We ran DFT (r2SCAN) on Al-doped InGaZnO4 (R3m, 25% of In sites substituted, 3.1×10²¹ cm⁻³) (crystal with Ga and Zn in separate layers, periodic array of neutral dopants, at the undoped r2SCAN lattice, site symmetry 3m) (remark: not checked against measurements) and found that its mean nearest-neighbor distance of Al is 2.006 Å, its shortest nearest-neighbor distance of Al is 2.002 Å, its longest nearest-neighbor distance of Al is 2.011 Å, its displacement of Al from the lattice site is 0.01 Å and its mean nearest-neighbor distance of the replaced atom in the undoped host is 2.188 Å.
We ran DFT (r2SCAN) on SiC (polytype 3C, space group F-43m, dopant Al, C-site dopant occupancy 3.12%, concentration 1.5×10²¹ cm⁻³) (neutral impurities periodically arranged on sites of -43m symmetry, cell dimensions from r2SCAN for the undoped crystal) (remark: not checked against measurements) and found that its mean nearest-neighbor distance of Al is 2.199 Å, its displacement of Al from the lattice site is 0.00 Å, its magnetic moment per dopant is 1 μB and its mean nearest-neighbor distance of the replaced atom in the undoped host is 1.887 Å.
When Si3Ge (P-4m2) with a substitutional Al concentration of 2.5×10²⁰/cm³ (2.08% of Ge lattice sites) (atomically ordered alloy, regular array of charge-neutral dopants, local symmetry -42m, undoped lattice constants from r2SCAN) is calculated with DFT (r2SCAN) (remark: not checked against measurements), the mean nearest-neighbor distance of Al is 2.417 Å, the displacement of Al from the lattice site is 0.00 Å and the mean nearest-neighbor distance of the replaced atom in the undoped host is 2.396 Å.
We ran DFT (r2SCAN) on heavily doped SiGe (F-43m) with 3.12% substitution of Si by Al ([Al] = 7.3×10²⁰ cm⁻³) (atomically ordered alloy, regular array of charge-neutral dopants, local symmetry -43m, undoped lattice constants from r2SCAN) (remark: not checked against measurements) and found that its mean nearest-neighbor distance of Al is 2.438 Å, its displacement of Al from the lattice site is 0.00 Å and its mean nearest-neighbor distance of the replaced atom in the undoped host is 2.402 Å.